DFT results

formula	space group	system	observed	theory	remark	result
CoTa5	#65	(100) facet, slab thickness = 9.1 Å	-	N12	-	D(E) averaged from about 0.2 eV below to about 0.2 eV above EF 1.008 states/eV per atom
copper cadmium germanium selenide	#31	-	band gap = 1.2 eV (orthorhombic)	HSE	-	computed energy gap 0.99 eV
Cd2Ag3CuGe2S4Se4	#5	-	-	HSE	-	average nearest-neighbor distance around Cu (CN = 4) 2.416 Å; average nearest-neighbor distance around Ag (CN = 4) 2.591 Å
Ta2Se	#129	Zn substituting for Ta (ZnTa) (14-fold site), substituted fraction x = 1/16	-	HSE12s+SOC	-	D(E) averaged from about 0.4 eV below to about 0.4 eV above EF 0.406 states/eV per atom
PdTa2Se6	#12	neutral Se vacancy (VSe) (site 2 of 3), 27-site supercell	-	HSE	-	D(E) averaged from about 0.4 eV below to about 0.4 eV above EF 0.141 states/eV per atom
Zr2FeSi2	P4/mbm	-	-	r²SCAN	-	formation energy -0.66 eV per atom
AgScY2	#123	(110) facet, slab thickness = 7.4 Å	-	r²SCAN	-	nearest-neighbor distance averaged over all atoms 3.081 Å; film thickness measured between the outermost atomic centers 4.855 Å; shortest interatomic distance d_min 3.032 Å
Al5AsSb4	#44	(100) facet, slab thickness = 6.4 Å	-	r²SCAN	-	ionization energy 5.26 eV
CaPbSn2O6	Amm2	neutral O interstitial, 30-atom cell	-	DD-r2SCANH	-	computed largest energy gap near the Fermi level 3.268 eV; computed gap between the highest occupied and lowest unoccupied levels 3.268 eV
GaPt6Y	#123	Pd substituting for Pt (PdPt) (next to 2 Ga, 8 Pt and 2 Y), substituted fraction x = 1/24	-	HLE17	-	D(E) averaged from about 0.4 eV below to about 0.4 eV above EF 0.549 states/eV per atom
Mn3B2	#127	(101) facet, slab thickness = 6.4 Å	-	HISS	doubtful: it includes the strain energy of another functional's geometry	specific surface energy 2.18 J/m2
InAl4Sb5	I-4m2	(100) surface, 6.6 Å film	-	HSE	-	computed Eg^dir 0.996 eV